Simulation summary

DFT-r2SCAN run on rhombohedral YAlO3 (yttrium orthoaluminate) [No. 167] finished: heat of formation = -3.61 eV/atom [observed: YAlO3 (perovskite, Pnma): formation enthalpy -1813.4 kJ/mol (298 K)]